Cu₂O (space group Pn3̄m, #224), Mg_Cu defect, net spin 0 μB at charge +1 and 1 μB at charge 0 by r2SCAN (remark: it has rearranged away from the named sites; depends on the cell's size; this method missed its lab check) → transition level above valence band (+1/0) 0.55 eV, transition level below conduction band (+1/0) 0.24 eV
elementary step HCOOH* ⟶ CHOH* + O* on a Ru(101̄5) surface precovered with trimethylenemethane, C(CH2)3, at 2.2 nm⁻², 1.35 nm² cell, tmm: trimethylenemethane by RPBE//rev-vdW-DF2 (remark: the layer has a lower arrangement that the search missed; counts from the reactant's rearranged layer; the search may have missed a lower arrangement of the layer; any barrier to entering the layer is left out) → energy of the transition state relative to the gas-phase reactant 0.34 eV
Si(100)-(2×1), with one OH and one H on each dimer, and every OH on the same side of the row, Si atom (bonded to 2 H, and to O of the surface) of intact adsorbed SiH2, coverage 0.85 per nm² by PBEsol ΔSCF on r2SCAN+rVV10 geometries (remark: its lab check passed, but had no case like this; the surface is metastable, as it has a lower form; at best metastable, as a reacted form is lower) → core-level Si 2p3/2 binding energy (from the vacuum level of the adsorbate-free surface, calibrated to one measured line) 104.45 eV, core-level Si 2p3/2 binding-energy shift (relative to the substrate's own line) 0.74 eV
Mo(acac)3 adsorbed on Mo(110) precovered with 14.3 Zn per nm², 1.75 nm² cell, acac: acetylacetonate by rev-vdW-DF2 → net Bader charge on the adsorbate 0.04 e, work function change on adsorption -1.07 eV, highest harmonic wavenumber of the adsorbate 3112 cm-1
alpha-Al2O3 (space group R-3c), Ge on Al's site next to Hf on Al's site, in its lowest form at each charge by r2SCAN (remark: the supercell may bias an open shell's anisotropy; not checked against measurements) → lowest principal value of the elastic dipole (positive if it expands the crystal) (charge -1, Fermi level at the valence band top) 18.4 eV, middle principal value of the elastic dipole (positive if it expands the crystal) (charge -1, Fermi level at the valence band top) 47.5 eV, highest principal value of the elastic dipole (positive if it expands the crystal) (charge -1, Fermi level at the valence band top) 47.5 eV
Bi atom occupying an Ta site in amorphous Cu₅₀Ta₅₀, mean over sites by r2SCAN (remark: this method missed its lab check; a learned potential made the glass; some hops end in hardly any well; only 2 sites gave a value; sites were chosen for an easy hop of the host's atom) → activation energy of the vacancy hop relative to Ta's own (barrier difference less binding) -0.85 eV
Fe-doped zinc-blende GaN (8.33% of cations replaced), stress-free, one quasi-random Ga44Fe4N48 cell by LDA (remark: not checked against measurements; an electronic state is unsure) → energy relative to the wurtzite phase 8.5 meV per formula unit
amorphous SiO₂ surface with 4.1 OH groups per nm², band of the O-C stretch of CH3 bonded to O (mixed with the Si-O stretch of O bonded to Hf and Si; 2 modes per cell) at the reacting site after the step O-H* + O-Hf(OMe)3* → (O)2Hf(OMe)2* + MeOH (earlier: Hf(OMe)4 monomer binds at O-H and loses OMe as MeOH), 1.5 nm² cell by PBEsol (remark: such values missed their lab check in r2SCAN+rVV10; one small patch, and a learned potential made the glass; the product may have lower forms) → harmonic wavenumber (intensity-weighted mean) 1088 cm-1
HfSiO₄ (space group I4₁/amd, #141), (Y_Hf–N_O) defect complex, charge 0, Cs symmetry, local vibrational mode: the only one, mainly a stretch of Si-N, in a phonon gap by PBEsol at r2SCAN's lattice (remark: its lab check passed, but had no case like this) → harmonic wavenumber 862 cm-1
SiC(CH3)(CHC(CH3)(O))(O) adsorbed on Rh(100) by optB88-vdW//rev-vdW-DF2 (remark: the same calculation in rev-vdW-DF2 missed its lab check) → formation energy (against CH4(g), H2O(g), SiH4(g) and H2(g)) 2.97 eV
single Al atom adsorbed on monolayer WS₂ by PBEsol (remark: the same calculation in r2SCAN+rVV10 missed its lab check on barriers) → hopping diffusion barrier in the easiest direction 0.212 eV
2×1-reconstructed Si₀.₅Ge₀.₅(100) surface, one Cl per dimer atom, etch step Cl(g) → Cl (on the site's own Ge), with none of the surface's bonds parted, though Ge-Ge is stretched to 3.0 Å (the first reaction of Cl• near the Ge-Si dimer bond of (*Ge)2(*SiCl)GeCl), at a site where one Ge atom starts bonded to Cl at 2.16, Ge at 2.44, Ge at 2.45, Si at 2.47 Å, 1.22 nm² cell by RPBE//r2SCAN+rVV10 (remark: not checked against measurements; a structure isn't fully relaxed; its electronic state is in doubt; one random arrangement of the alloy; without the halogen atom's spin-orbit coupling) → reaction energy (from the separated reactants to the product) -0.86 eV
Ir atom inserted into amorphous La₂O₃, mean over cells' lowest sites by HSE06 on r2SCAN geometries (remark: not checked against measurements; a learned potential made the glass; charge or spin leaves the guest in some cells; an electronic state is unsure) → transition level above valence band (0/-1) 3.29 eV
product adduct in the gas-phase ligand-exchange reaction of Rh(CH₃)₃F₃ with Al(CH₃)₃ to give Rh(CH₃)₄F₂ and Al(CH₃)₂F, doublet by r2SCAN-D4//ωB97X-D3(BJ) (remark: not checked against measurements; a species has a lower, rearranged form) → enthalpy at 298 K relative to the separated reactants -312.7 kJ/mol
4H-SiC, (V_Si–P_Si) defect complex, in its lowest form at each charge by HSE06 (remark: not checked against measurements) → change in formation energy at a hydrostatic volume change of -1.5% (charge -2, Fermi level at the valence band top) 27 meV, change in formation energy at a hydrostatic volume change of +1.5% (charge -2, Fermi level at the valence band top) -41 meV, change in formation energy at -2% biaxial strain in the (001) plane (charge -2, Fermi level at the valence band top) -197 meV, change in formation energy at +2% biaxial strain in the (001) plane (charge -2, Fermi level at the valence band top) -328 meV, change in formation energy at -1% strain under uniaxial stress along [100] in the most favourable orientation (charge -2, Fermi level at the valence band top) -153 meV, change in formation energy at +1% strain under uniaxial stress along [100] in the most favourable orientation (charge -2, Fermi level at the valence band top) -115 meV
isolated Ti adatom on Pd(111) by transition-state theory on RPBE with PBEsol's prefactor (remark: the same calculation in r2SCAN+rVV10 missed its lab check on barriers; the program warned about an electronic state; the slab's magnetism may be an artefact; only a scale, as the barrier is under 3 kT) → rate per path of hopping in the easiest direction (250 °C) 2.4e+11 s⁻¹, rate per path of hopping in the easiest direction (400 °C) 4.4e+11 s⁻¹
H₃PO₄-assisted Si(NHSiH₃)₂F-NHSiH₃ + H2O reaction (aqueous Si–N cleavage, silicon nitride cluster model), 3 further explicit waters, etchant at 1 mol/L, associative path by ωB97M-V/SMD//B3LYP-D4 (remark: this method missed its lab check) → electronic energy of the seventh transition state relative to the separated reactants (Si-N breaks) -27.6 kJ/mol
cubic GaAs, O_As defect, charge +1, C3v symmetry, local vibrational mode: the highest of 2, 2-fold degenerate by r2SCAN → harmonic wavenumber 394 cm-1, harmonic wavenumber (64-site cell, one k-point) 395 cm-1, harmonic wavenumber (¹⁸O in place of ¹⁶O at the defect's O) 373 cm-1
amorphous multicomponent oxide with In, Ga and Zn cations in a mole ratio of 1:1:2, O atom (of those within 4 Å) whose 1s level changes most at an O vacancy holding two H (charge 0) by HSE06 on r2SCAN geometries (remark: such values missed their lab check; a learned potential made the glass; some sites include a lasting rearrangement of the glass) → size of the quadrupole coupling C_Q of ¹⁷O (mean over 8 sites) 2.77 MHz, size of the quadrupole coupling C_Q of ¹⁷O (lowest of 8 sites) 1.18 MHz, size of the quadrupole coupling C_Q of ¹⁷O (highest of 8 sites) 5.46 MHz, scatter (1σ) of the size of the quadrupole coupling C_Q of ¹⁷O (over 8 sites) 1.48 MHz
a free-standing (011) film of 8 cation layers cut from antipolar orthorhombic (Pbca) Hf0.5Zr0.5O2, indexed on a 10.0 × 5.2 × 5.1 Å cell, Hf and Zr in alternate planes, with 6 H2O taken up on each face per 73 Å² cell by r2SCAN+rVV10 (remark: not checked against measurements; some molecules are loosely bound and turn easily; sensitive to the arrangement of H) → magnitude of the difference between its faces' vacuum levels 0.12 eV, change in ionisation energy from the bare film (from the bulk band edge, mean of both faces) -0.84 eV
ordered inverse spinel Zn₂SnO₄ (space group P4₁22, #91), Pdᵢ defect, with the pure elements as reservoirs by HSE06 (remark: a lower state may be missing; a hybrid suits this metal reservoir poorly; not checked against measurements) → formation energy with Fermi level in mid gap 2.65 eV, most stable charge with Fermi level in mid gap 2 e, formation energy with Fermi level at valence band top (charge +4) -2.51 eV, formation energy with Fermi level at valence band top (charge +3) -1.89 eV, formation energy with Fermi level at valence band top (charge +2) -0.66 eV, formation energy with Fermi level at valence band top (charge +1) 1.31 eV
bare monoclinic HfO2(001), ordered monolayer of the carboxylic acid C13H10O2 (R-COOH → RCOO* + H*, R = biphenyl-4-yl, H* on a surface anion) by r2SCAN+rVV10 on rev-vdW-DF2 geometries (remark: not checked against measurements; the surface may rebuild to a lower form; a small difference, which magnifies errors; at one density or more, includes a rearrangement of the surface) → reaction energy per added molecule (on going from 2.53 to 3.79 per nm², negative if favourable) -3.1 eV
an As vacancy near the interface of pseudomorphic Al0.25Ga0.75As on GaAs(001), 2.1 Å into the Al0.25Ga0.75As from interface 1, at a site bonded to 1 Al + 3 Ga by HSE06 (remark: one site in one model; one charge is only metastable; this method missed its lab check) → vertical level above valence band of GaAs (charge +2 to +1) 0.39 eV, relaxation energy after the vertical transition (charge +2 to +1) 0.69 eV, mass-weighted displacement ΔQ between the charge states (+2/+1) 10.3 amu^½ Å
reaction Pt(CH2CHCH2)2* → Pt(CH2CHCH2)* + CH2CHCH2* on Si-terminated PtSi(011) (axes b < a < c) precovered with 15.8 Si per nm², 1.58 nm² cell by rev-vdW-DF2 (remark: this method missed its lab check on clean surfaces' barriers; the surface itself rearranges; the barrier may be far too high, as the path may not begin at the reactant's lowest pose; the search may have missed a lower arrangement of the layer) → activation barrier from the adsorbed reactant 0.68 eV
TiN(111)–amorphous HfO₂–TiN(111) junction with O added at an areal density of 5.2 nm⁻², Hf atom (bonded to 6 O at 2.08 to 2.22 Å; 2.9 Å into the amorphous HfO2 from the electrode's outer plane) in a stack by r2SCAN (remark: one small model of the interface; the stack has a lower, rebuilt form) → Bader charge of Hf (ground state) 2.58 e, gain of electrons on the atom with a core hole (in the bands within about 1 eV of the Fermi level) 0.72
one Ta atom adsorbed on the Au(111) slab with an applied equibiaxial tensile strain of 1.5% by transition-state theory on RPBE (remark: not checked against measurements; the adatom is metastable, as it's lower once it enters or rearranges the surface; the prefactor is assumed, and may be tenfold off; only a scale, as the barrier is under 3 kT) → rate per path of exchange with a surface atom (25 °C) 2.9e+12 s⁻¹, rate per path of exchange with a surface atom (100 °C) 4.2e+12 s⁻¹, rate per path of exchange with a surface atom (250 °C) 7e+12 s⁻¹, rate per path of exchange with a surface atom (400 °C) 9.9e+12 s⁻¹
amorphous In-Ga-Zn oxide (In:Ga:Zn = 1:3:2), O atom (bonded to 3 Ga; 2.90 Å from the defect) at an O vacancy (charge 0; the missing O was bonded to 1 In and 2 Ga; nearest metals Ga at 1.8 Å, In at 1.8 Å, Ga at 2.8 Å, Ga at 3.3 Å and Zn at 3.3 Å) by r2SCAN (remark: not checked against measurements; a learned potential made the glass; with the core hole its sign may differ) → initial-state O 1s binding-energy shift (relative to its element's mean in the defect-free film) -0.39 eV, initial-state O 1s binding-energy shift (relative to the same atom without the defect) -0.34 eV
Ge(001)-(2×1), bare except at the reaction site, reaction SiH2Cl* → SiH2* + Cl* (decomposition of an adsorbed fragment; the group's Cl moves to a surface Ge atom that is bonded to its site, and its Si atom bonds to a surface Ge atom that is bonded to its site) at neighbouring atoms of two dimers in one row (Ge-SiH2Cl and Ge-Cl), 2.56 nm² cell by transition-state theory on rev-vdW-DF2//r2SCAN+rVV10 (remark: r2SCAN+rVV10 missed its lab check on barriers; the reference surface relaxed to a lower form) → log10 of the rate constant of crossing the barrier in s⁻¹ (300 °C) 6.5, log10 of the rate constant of crossing the barrier in s⁻¹ (400 °C) 7.4, log10 of the rate constant of crossing the barrier in s⁻¹ (500 °C) 8.0
atomic I adsorbed on Al-terminated D023-ZrAl3(110) by optB88-vdW//rev-vdW-DF2 (remark: the same calculation in rev-vdW-DF2 missed its lab check on binding energies) → harmonic free energy of adsorption at 10 Pa (200 °C) -2.12 eV, harmonic free energy of adsorption at 10 Pa (300 °C) -1.91 eV, harmonic free energy of adsorption at 10 Pa (400 °C) -1.71 eV
AbA BcB-stacked Janus bilayer MoSSe (S-Mo-Se/Se-Mo-S), under a vertical pressure of 1 GPa, sites lettered from the bottom, anions in capitals by optB86b-vdW (remark: not checked against measurements; sensitive to the choice of valence shells) → interlayer spacing between the facing atomic planes 3.102 Å
NH₂/NH-terminated β-Si₃N₄(0001) (6.0 NH₂/nm², 6.0 NH/nm²), etch step (*N)2(*NH)SiF + HF(g) + H2O(g) → (*N)2SiF2···*NH2 + H2O(g) (HF adding across the Si-N back bond (to *NH), with H2O as the proton's relay; biaxially strained by -4%), 1.38 nm² cell by r2SCAN+rVV10 (remark: not checked against measurements) → co-adsorption energy of both molecules before reaction (negative if bound) -1.47 eV
wurtzite AlN (space group P6₃mc, #186), (Y_Al–Ti_Al) defect complex, charge -1, spin 1, about Cs symmetry, nucleus: Al with 4 N at 1.89 to 1.92 Å, 2.85 Å from the atom with the most spin by r2SCAN on HSE06 geometries → quadrupole coupling eQVzz/h of ²⁷Al -1.58 MHz, net spin on the atom (in its Voronoi cell) 0.034 electrons